Computed values

[G0W0 from r²SCAN (with r²SCAN's spin-orbit coupling added)] Ti2PbO6 (C2/m, monoclinic): computed G0W0+SOC direct band gap = 2.44 eV, computed minimum direct gap minus fundamental gap from G0W0 with spin-orbit coupling = 0.18 eV
[G0W0 from r²SCAN (with r²SCAN's spin-orbit coupling added)] In2GeS (I-42d): computed G0W0+SOC direct band gap = 0.49 eV, computed minimum direct gap minus fundamental gap from G0W0 with spin-orbit coupling = 0.00 eV
[G0W0 from r²SCAN (with r²SCAN's spin-orbit coupling added)] Be2ZnBaO4 (P-62c, hexagonal): computed G0W0+SOC direct band gap = 5.17 eV, computed minimum direct gap minus fundamental gap from G0W0 with spin-orbit coupling = 0.00 eV
[G0W0 from r²SCAN (with r²SCAN's spin-orbit coupling added)] Lu2O2S (P-3m1, trigonal): computed G0W0+SOC direct band gap = 4.74 eV, computed minimum direct gap minus fundamental gap from G0W0 with spin-orbit coupling = 0.05 eV
[G0W0 from r²SCAN (with r²SCAN's spin-orbit coupling added)] InAl3As4 (P-43m): computed G0W0+SOC direct band gap = 2.35 eV, computed minimum direct gap minus fundamental gap from G0W0 with spin-orbit coupling = 0.00 eV
[G0W0 from r²SCAN (with r²SCAN's spin-orbit coupling added)] chalcopyrite CdSiAs2 (I-42d): computed G0W0+SOC direct band gap = 1.45 eV, computed minimum direct gap minus fundamental gap from G0W0 with spin-orbit coupling = 0.00 eV
[G0W0 from r²SCAN (with r²SCAN's spin-orbit coupling added)] Sn2TiO6 (P42/mnm, tetragonal): computed G0W0+SOC direct band gap = 3.97 eV, computed minimum direct gap minus fundamental gap from G0W0 with spin-orbit coupling = 0.00 eV
[G0W0 from r²SCAN (with r²SCAN's spin-orbit coupling added)] ZnLa2BaO5 (I4/mcm, tetragonal): computed G0W0+SOC direct band gap = 5.62 eV, computed minimum direct gap minus fundamental gap from G0W0 with spin-orbit coupling = 0.29 eV